Calculated properties

Ru_6/m-HfO₂(1̄11) with 2.3 terminal OH/nm² and 2.3 bridging OH/nm², energetically preferred flat adsorption geometry / r2SCAN+rVV10 (remark: the flat form may be barely stable, or a saddle; the flat form isn't level) / smallest Ru-Ru separation within the cluster: 2.23 Å / shortest bond length to surface O: 2.06 Å / cluster charge by Bader (QTAIM) partitioning: 0.42 e / m_s of the cluster (Hirshfeld, net): 3.9 Bohr magnetons / cluster adhesion energy referenced to the unrelaxed gas-phase cluster in its supported shape (positive means bound): 7.03 eV